Calculated properties

the reaction SiHF3* → SiHF2* + F* on Rh(111) by optB88-vdW//rev-vdW-DF2 (remark: the same calculation in rev-vdW-DF2 missed its lab check; it probably has a faster way to split; DFT didn't follow the whole path) → barrier height from the adsorbed reactant to the transition state 0.88 eV, E_TS relative to the gas-phase reactant 0.58 eV
H/Si(110) (H-capped everywhere but the reacting site), loss peak (mostly the Si-H stretch of SiH bonded to Ge and two Si) in the infrared difference spectrum (after less before, reacting groups only, field normal to the surface, 20 cm-1 line width) of the step GeH3* → GeH* + H2(g) (at two bonded surface atoms (Ge-GeH3 and Ge-H)), supercell cross-section 1.3 nm² by r²SCAN+rVV10 (remark: not checked against measurements; this method's intensities are noisy on Si and Ge, and weak ones by twofold or more; the product may have lower forms) → integrated IR intensity of a single line as high as the loss peak, per cell 8.5 km/mol
bare Mo(110), surface Mo atom (bonded to H and 10 Mo; level with the adsorbate-free surface's top heavy atom; one of 3 alike) beside the adsorbed product of the step OH* → O* + H* (earlier: OH is adsorbed alone), coverage 0.89 per nm² by r²SCAN+rVV10 (remark: the product may have lower forms) → Mo–H bond length 2.03 Å, d_min(Mo–Mo) 2.64 Å, maximum Mo–Mo bond length 3.17 Å
amorphous indium zinc oxide with an atomic In:Zn ratio of 1:1, O atom (bonded to 3 In and 1 Zn; 3.63 Å from the defect) at an O vacancy holding two H (charge +2; as one H on metal and a hydroxyl; the missing O was bonded to 2 In and 1 Zn; nearest metals Zn at 1.9 Å, In at 2.0 Å, In at 2.3 Å, In at 3.2 Å and In at 3.4 Å) by DFT-r2SCAN (remark: such values missed their lab check; a learned potential made the glass) → ¹⁷O quadrupole coupling constant (C_Q) 1.78 MHz, electric field gradient asymmetry parameter 0.18
CaCoSi (P4/nmm), r2SCAN structure by HSE06 + Boltzmann transport with a constant mean free path (remark: the same calculation in r2SCAN missed its lab check; without dispersion, so weakly bound layers or chains may lie too far apart) → 295 K ordinary Hall coeff. (low field, B along a, − for electrons, + for holes) 3.69 ×10⁻¹⁰ m³/C, low-field ordinary R_H (295 K, H ∥ c) 2.82 ×10⁻¹⁰ m³/C, direction-averaged initial slope dρ_H/dB of the ordinary Hall resistivity at 295 K (negative if electron-like) 3.40 ×10⁻¹⁰ m³/C
amorphous InGaZnO4 film surface with an areal OH density of 6.9/nm², reaction C6H6N* + H* → aniline at a full inhibitor layer of aniline (bound by aniline + OH* → C6H6N* + H2O; 4.3 per nm²), simulation cell cross-section 1.16 nm² by transition-state theory on optB88-vdW//r²SCAN+rVV10 (remark: r2SCAN+rVV10 missed its lab check on layers' densities and losses; one patch of a glass that a learned potential made; the loss may only thin the layer; the slab has a lower form) → log10 of the site-normalised net rate (s⁻¹) at 150 °C, parallel reactions not considered -3.5, log10 of the site-normalised net rate (s⁻¹) at 250 °C, parallel reactions not considered -0.3, log10 of the site-normalised net rate (s⁻¹) at 350 °C, parallel reactions not considered 1.9, log10 of the site-normalised net rate (s⁻¹) at 450 °C, parallel reactions not considered 3.5
clean (110) facet of W, reaction C4H9* + NH3 → C4H10 + NH2* at a full inhibitor layer of butanethiol (bound by BuSH → C4H9* + S* + ½ H2; 2.7 per nm²), supercell area 1.48 nm², p_gas = 10 Pa by transition-state theory on rev-vdW-DF2//r²SCAN+rVV10 (remark: r2SCAN+rVV10 missed its lab check on layers' densities and losses; includes a rearrangement of the surface; the loss may only thin the layer) → log10 of the site-normalised net rate (s⁻¹) at 150 °C, parallel reactions not considered -5.9, log10 of the site-normalised net rate (s⁻¹) at 250 °C, parallel reactions not considered -4.4, log10 of the site-normalised net rate (s⁻¹) at 350 °C, parallel reactions not considered -3.4, log10 of the site-normalised net rate (s⁻¹) at 450 °C, parallel reactions not considered -2.7
SiF2 adsorbate on Si-terminated RhSi(011) with the MnP structure (lattice axes b < a < c) by detailed balance with unit sticking on optB88-vdW//rev-vdW-DF2 (remark: the same calculation in rev-vdW-DF2 missed its lab check on binding energies) → log10(k_d/s⁻¹) for desorption at 200 °C -8.0, log10(k_d/s⁻¹) for desorption at 300 °C -3.7, log10(k_d/s⁻¹) for desorption at 400 °C -0.7
clean Ru(0001) vs. hydroxylated m-ZrO2(-111) with 4.5 bridging OH/nm², initial uptake of tricarbonyl(trimethylenemethane)ruthenium after the inhibitor (dimethylamino)trimethylsilane (100 Pa; a layer with a one-molecule gap in each cell wherever it stays), precursor supplied at 10 Pa by transition-state theory on optB88-vdW//r²SCAN+rVV10 (no better than guessing on published processes) (remark: r2SCAN+rVV10 missed its lab check on sticking probabilities; first steps on ideal surfaces, not a film's selectivity; the limits are for a further step that takes 1 s or no time; this approach missed its lab check on selectivity; uptake on Ru(0001) may be too high) → lower limit of log10 of the uptake-rate ratio Ru(0001)/ZrO2 at 150 °C 9.0, upper limit of log10 of the uptake rate on Ru(0001) over that on ZrO2 at 150 °C 15.6
isolated slab with 3 metal-atom layers built from bulk antipolar Pbca HfO2 in the (011) orientation, indices in the a, b, c = 10.0, 5.2, 5.0 Å setting, adsorbate-free by LDA on r²SCAN+rVV10 geometries (remark: not checked against measurements; the film left that phase as it relaxed, and what it became depends on the search) → slab energy in excess of the bulk crystal divided by the total area of both surfaces 1.575 J/m^2, relative energy ΔE referenced to monoclinic P21/c bulk 1214.9 meV per cation, magnitude of the vacuum potential step across the slab 0.00 eV
BaTiO3 (P4mm, tetragonal), (100) face, tetragonal perovskite structure, 15.9 Å slab, relaxed in the 1×1 cell, cut between atomic planes 1.99 Å apart, with Ti and O outermost on one side and Ba and O on the other, on the side cut with Ba and O outermost, for the O atom 1.89 Å below the outermost atom by DFT-r2SCAN (remark: in r2SCAN the structure is unstable, or nearly so, even before it's strained; may depend on the slab's thickness) → out-of-plane displacement Δz from the bulk site (positive outward) 0.04 Å, lateral displacement relative to the bulk-terminated position 0.03 Å, Bader effective charge Q -1.29 e, minimum O-Ti distance 1.859 Å
an O vacancy in amorphous In-Ga-Zn oxide (In:Ga:Zn = 5:1:6), mean over samples by HISS + transition-state theory with r²SCAN prefactors (remark: a learned potential made the glass; not checked against measurements) → log10 of the defect diffusivity in cm²/s, charge +2, 100 °C -19.2, log10 of the defect diffusivity in cm²/s, charge +2, 200 °C -15.4, log10 of the defect diffusivity in cm²/s, charge +2, 300 °C -12.9, log10 of the defect diffusivity in cm²/s, charge +2, 400 °C -11.2
reaction Ir(acac)3(g) + 69/2 O3(g) → Ir(s) + 15 CO2(g) + 69/2 O2(g) + 21/2 H2O(g), acac: acetylacetonate by ωB97M(2) with measured sublimation enthalpies (remark: the same calculation in ωB97M-V missed its lab check) → enthalpy of reaction at 298 K -138.37 eV
interstitial Ru in a-SiCN:H with 39 at.% H, charge 0 e, most stable site in each amorphous cell, cell-averaged by HSE06 on r²SCAN geometries (remark: not checked against measurements; the glass is a bond-switching model; the glass settled further in some cells) → solution energy relative to a free Ru atom -3.44 eV
aqueous cleavage of the Si-C bond of Si(OH)3-CH2Cl (a cluster model of a low-k film, as made or after a plasma) by water, associative mechanism, in pure water, 3 extra water molecules treated explicitly by ωB97M-V/C-PCM//B3LYP-D4 (remark: this method missed its lab check) → Gibbs free energy of activation ΔG‡ at 25 °C for the greatest climb from the reactants or any previously reached minimum 173.4 kJ/mol, log10 of the reaction rate per bond in 1/s from the Eyring equation for pure water at 25 °C -17.6
gaseous B(SiH3)2⁻, triplet, anion of: bis(silyl)boron by PBE0-D3(BJ)//ωB97X-D3(BJ) (remark: the singlet is spin-contaminated, so the true gap is probably about twice this) → singlet–triplet splitting ΔE_ST (singlet minus triplet, no ZPE) 0.25 eV
theta-CuAl2 (I4/mcm), Mg on Cu's site by DFT-PBEsol (remark: not checked against measurements) → P_min, lowest principal value of the elastic dipole tensor P_ij (P > 0 for expansion) 8.0 eV, second-largest principal component of the elastic dipole tensor (positive if the defect expands the lattice) 8.0 eV, largest eigenvalue of the defect force-dipole tensor (positive when the defect expands the lattice) 9.3 eV
(In, La)-codoped w-AlN with In on 12.5% and La on 12.5% of cation sites, zero pressure, one Al36In6La6N48 SQS by r²SCAN+rVV10 → density 4.562 g/cm^3, effective polar phonon frequency perpendicular to c 525 cm^-1, effective polar phonon frequency parallel to c 471 cm^-1
gas-phase addition MoO2(acac)2 + H2 → Mo(acac)2(OH)2, acac: acetylacetonate by transition-state theory with Eckart tunneling on PBE0-D3(BJ)//ωB97X-D3(BJ) (remark: not checked against measurements; needs a change of spin, so may be far slower; may be far slower at low pressure; a path in another spin may be far faster) → log10 of the high-pressure-limit rate constant (cm³ molecule⁻¹ s⁻¹) for the singlet pathway at 100 °C -33.9, log10 of the high-pressure-limit rate constant (cm³ molecule⁻¹ s⁻¹) for the singlet pathway at 200 °C -30.1, log10 of the high-pressure-limit rate constant (cm³ molecule⁻¹ s⁻¹) for the singlet pathway at 300 °C -27.2, log10 of the high-pressure-limit rate constant (cm³ molecule⁻¹ s⁻¹) for the singlet pathway at 400 °C -25.1
gaseous GaH2Ph⁺, doublet, cation of: dihydrido(phenyl)gallium by ωB97X-D3(BJ) → gallium–hydrogen distance (centre to ligand) 1.545 Å, gallium–carbon distance (centre to ligand) 2.072 Å, C–Ga–H angle 112 deg, angle H-Ga-H 137 deg
the gas-phase ligand exchange Rh(C2H4)2(acac) + Al(CH3)3 → Rh(C2H4)2(CH3) + Al(acac)(CH3)2, acac: acetylacetonate by ωB97X-D3(BJ) → bond length r(Rh–O) (reactant 1, reacting bond) 2.05 Å, Mayer's bond order for the reacting rhodium-oxygen bond in the first-listed reactant 0.72, first reactant's Hirshfeld charge on rhodium 0.36 e, separation between the Al and C atoms of the second reactant's reacting bond 1.96 Å, MBO of the reacting Al–C bond in reactant 2 1.05, q(Al) (Hirshfeld, second reactant) 0.59 e
gas-phase reaction In(NHMe)3 → In(NHMe)2 + NHMe by a collision-limit estimate on CCSD(T)//PBE0-D3(BJ) (remark: not checked against measurements) → log10 of the upper limit to the high-pressure-limit rate constant (s⁻¹) at 200 °C -9.9, log10 of the upper limit to the high-pressure-limit rate constant (s⁻¹) at 300 °C -4.8, log10 of the upper limit to the high-pressure-limit rate constant (s⁻¹) at 400 °C -1.2
gas-phase reaction Si(OEt)4 → Si(OH)(OEt)3 + C2H4 by r²SCAN-D4//PBE0-D3(BJ) (remark: not checked against measurements) → reaction enthalpy ΔH_r at T = 298 K 63.0 kJ/mol
amorphous In-Ga-Zn oxide (In:Ga:Zn = 4:1:1), O atom (bonded to 3 In and 1 Zn; 2.60 Å from the defect) at an O vacancy holding one H (charge -1; as H on metal; the missing O was bonded to 2 In, 1 Ga and 1 Zn; nearest metals Zn at 1.8 Å, In at 1.8 Å, Zn at 2.5 Å, In at 2.7 Å and In at 3.5 Å) by HSE06 on r²SCAN geometries (remark: such values missed their lab check; a learned potential made the glass; it may ionize in a larger cell; metals trap two of the electrons, and in HSE06 such forms are almost never as stable as charge +1) → ¹⁷O quadrupole coupling constant (C_Q) -3.42 MHz
Ne–Rb pair (neutral atoms, isolated), lowest state found, a positive value means Rb is the positive end of the dipole by scalar-relativistic r²SCAN → electric dipole moment at an internuclear distance of 3 Å -1.12 D
SiH2N(CH3)2(a) → SiHN(CH3)2(a) + H(a) on the Si-terminated (112) face of the tetragonal polymorph of MoSi2 by rev-vdW-DF2 → r(Si···H) of the scissile bond in the transition structure 1.75 Å, transition-state imaginary-mode wavenumber with immobile slab atoms, sign dropped 537 cm^-1, q_ads(TS), net Bader charge -0.40 e, ΔZPE‡ (forward) -0.10 eV
Si–Si bond scission by NH2O⁻ in water for the silicon model cluster Si(SiH3)(OH)2–SiH3, associative pathway, 3 additional explicit waters, etchant concentration 1 mol/L by ωB97M-V/C-PCM//B3LYP-D4 (remark: this method missed its lab check) → ΔG of the reactant complex vs. separated reactants (25 °C) -36.1 kJ/mol, G_rel of the 1st TS (forming Si–O bond, 25 °C, zero at separated reactants) 3.4 kJ/mol, G(first intermediate, adduct) − G(separated reactants) at 25 °C -13.4 kJ/mol, ΔG_TS2 (Si-Si breaking, T = 25 °C, relative to the free reactants) -15.9 kJ/mol, free energy of intermediate 2, with the bond cleaved and a new group on the centre, relative to the isolated reactants at 25 °C -34.0 kJ/mol, ΔG‡ for H transfer via TS3 measured from the separated reactants at 25 °C -27.8 kJ/mol
interstitial Cu atom in fluorinated silicate glass (SiOF) containing 7% F, q = +1, mean over supercells by HSE06 on r²SCAN geometries (remark: not checked against measurements; the glass is a bond-switching model) → barrier for 10 Å migration out of its deepest site 0.62 eV
SiCl4 adsorbed on fluorinated rutile SnO2(110), with 4.7 terminal F and 4.7 bridging F per nm², coverage 0.78 per nm², reacted: split into SiFCl3 (with F from the surface, unbound) and Cl (on Sn), 1 Si-Cl bond opened by r²SCAN+rVV10 (remark: not checked against measurements; depends on the slab's thickness; other products may be lower) → energy change on reactive adsorption of the gas-phase molecule (negative if exothermic) -1.22 eV
amorphous In-Ga-Zn-O (In:Ga:Zn = 1:2:1), Zn atom (bonded to 4 O at 1.88 to 2.17 Å), quenched, defect-free, sample ID 1 by DFT-r2SCAN (remark: such values missed their lab check; a learned potential made the glass) → ⁶⁷Zn quadrupolar coupling constant C_Q 24.9 MHz, electric field gradient asymmetry parameter 0.81
Ti2AlC (P63/mmc, hexagonal), Co atom occupying a Ti lattice site (Co_Ti) by PBEsol on r²SCAN geometries → atomic magnetic moment of cobalt 0.0 μ_B
polar orthorhombic (Pca21) Hf0.5Zr0.5O2 with Ca on 3.12% of the cation sites and compensating vacancies on 1.56% of the O sites, (111) film at -3% biaxial strain, one quasi-random Zr16Hf15CaO63 cell, lowest unconstrained path found for polarization reversal in 32 formula units by DFT (LDA) (remark: not checked against measurements) → ferroelectric switching barrier 23.3 meV per formula unit